r2SCAN+rVV10 gives Ga2PbPt2 [P6_3/mmc] a formation energy of -0.50 eV/atom.

r²SCAN predicts that Ag2Zn3Pd4 [Immm] has a density of states within about 0.2 eV of the Fermi level of 0.270 states/eV per atom.

r²SCAN gives Ru8Pt [I4/mmm] a density of states within about 0.2 eV of the Fermi level of 1.024 states/eV per atom, a shear modulus (Hill average) of 202.2 GPa, a Young's modulus (Hill average) of 502.6 GPa, an elastic constant C11 of 617.1 GPa, an elastic constant C12 of 129.9 GPa and an elastic constant C13 of 227.8 GPa.

r²SCAN predicts that BAl2P2As [P3m1] has an elastic constant C13 of 44.07 GPa, an elastic constant C33 of 245.6 GPa, an elastic constant C44 of 48.19 GPa, a Poisson's ratio (Hill average) of 0.242, a Vickers hardness (empirical estimate) of 9.148 GPa and a longitudinal speed of sound in a polycrystal of 7.643 km/s.

HSE06 gives TaAu3Te4 [P-42m] (under biaxial strain of -1% in the (001) plane) a density of states within about 0.2 eV of the Fermi level of 0.021 states/eV per atom.

r²SCAN predicts that NbAu4 [I4/m] has a calculated band gap of 0.00 eV.

r²SCAN gives AlFeCr7Ta3 [P3m1] a density of 10.36 g/cm³, a mean distance to the nearest neighbour of 2.515 Å, a lattice constant a of 4.795 Å, a lattice constant c of 7.968 Å and a mean distance from the Cr site to its first shell of neighbours of 2.563 Å.

PBEsol predicts that Ni4Pt3Co [Imm2] (under biaxial strain of -1% in the (100) plane) has a magnetic moment of 0.71 μB/atom.

BEEF-vdW gives GaGeTe3 [P2_1/m] a calculated band gap of 0.00 eV.

HSE06 predicts that TaZrMg2N4 [Imma] (Imma configuration, 62% heteroatomic pairs) has a calculated band gap of 0.00 eV.

Experiment gives ZnO (P63mc) a band gap of 3.2 eV (300 K). HSEsol predicts that rock-salt zinc(II) oxide [Fm-3m] has a calculated band gap of 2.62 eV.

r2SCAN+D3(BJ) predicts that perovskite magnesium metagermanate [Pnma] has an electron effective mass of 0.41 m_e.

HSE06 predicts that AgSrBaSb [F-43m] has a formation energy of -0.79 eV/atom.

M06-2X predicts that C4H3RuO4P [Cc] has a calculated smallest direct gap of 7.039 eV.

rigid-ion Morse (force field) gives SrCaGeO4 [Cmcm] a bulk modulus of 144 GPa.

r²SCAN predicts that Cd2BaK2S4 [C2/m] has a calculated smallest direct gap of 2.228 eV.

r²SCAN gives TiSnTaS6 [P3m1] (on the lattice of TiSnTaSe6) a density of states within about 0.2 eV of the Fermi level of 0.392 states/eV per atom.

GLLB-SC gives Zr3GeO8 [I-42m] (at 4.5 GPa) a calculated band gap of 7.28 eV.

TM gives Ni7Nb [Fm-3m] (cell parameters taken from NbRh7) a magnetic moment of 0.28 μB/atom.

SevenNet-0 (machine-learned potential) gives Zn2Au2Sc3Ge2 [Cm] a shear modulus (Hill average) of 22.49 GPa, a Young's modulus (Hill average) of 62.58 GPa, a Poisson's ratio (Hill average) of 0.391, a longitudinal speed of sound in a polycrystal of 3.928 km/s, a transverse speed of sound in a polycrystal of 1.660 km/s and an elastic Debye temperature of 212.4 K.

MACE-MPA-0 (machine-learned potential) gives Ni3Ir3Hf2 [Pmmm] (+1.5% (010) biaxial strain, out-of-plane dimension fixed) an energy relative to the unstrained cell of 9.636 meV/atom and a mean in-plane stress, positive in tension of 6.845 GPa.

WC predicts that ordered Ga0.5In1.5NSb [Pm] (+2.4% axial strain along [001] at fixed cross-section) (remark: doubtful: the average over energy may be far from the value at the Fermi level itself, and can even change the other way) has a density of states within about 0.2 eV of the Fermi level of 0.332 states/eV per atom.

PBEsol+DMFT predicts that Co2TaSi2 [I4/mmm] (-1.2% biaxial strain in the (100) plane) has a largest lasting moment of a d shell in the paramagnet of 0.099 μB, a largest instantaneous moment of a d shell of 1.330 μB and a mass enhancement of the quasiparticles of 1.208.

PBEsol+DMFT gives CoMn2Si3 [Cmmm] (+4.5% axial strain along [100] at fixed cross-section) a calculated band gap of 0.00 eV.

r²SCAN gives Al5Co4Ru [Cmmm] a lattice constant a of 4.030 Å, a lattice constant b of 20.15 Å, a lattice constant c of 2.883 Å, a density of 6.692 g/cm³, a mean distance to the nearest neighbour of 2.447 Å and a shortest distance from Ru to its first shell of neighbours of 2.478 Å.

r²SCAN predicts that Ba2TeSe2 [I4/mmm] has an onset of strong absorption (10 per μm) of 2.328 eV, a reflectance at 589 nm of 29.54 %, a refractive index at 589 nm of 3.374, an extinction coefficient at 589 nm of 0.149, a refractive index at 193 nm of 1.820 and an extinction coefficient at 193 nm of 1.582.

revM06 predicts that ordered In0.5Sc0.5N [P-6m2] (remark: doubtful: it includes the strain energy of another functional's geometry) has an energy relative to the P-3m1 order with 50% unlike pairs of 21.82 meV/atom.

MS0 predicts that C8H28F10N4O2Ti2 [P2_1/c] (pressure: 2.5 GPa) (remark: not the ground state) has a magnetic moment of 0.00 μB/atom.

PET-MAD-S 1.6 (machine-learned potential) gives CuPd2Sn [P4/mmm] a formation energy of -0.35 eV/atom.

HSE06 gives In2F3 [C2/m] (-0.75% biaxial strain in the (001) plane) a calculated smallest direct gap of 2.826 eV, an energy relative to the unstrained cell of 0.555 meV/atom and a mean in-plane stress, positive in tension of -0.459 GPa.

PBEsol gives AlFeRe [I4mm] a density of 11.90 g/cm³, a mean distance to the nearest neighbour of 2.480 Å, a lattice constant a of 2.769 Å, a lattice constant c of 9.793 Å and a mean distance from the Re site to its 12 nearest neighbours of 2.651 Å.

HSEsol gives V2Ta2NiCo6 [P3m1] (under biaxial strain of -3% in the (0001) plane) a calculated band gap of 0.00 eV.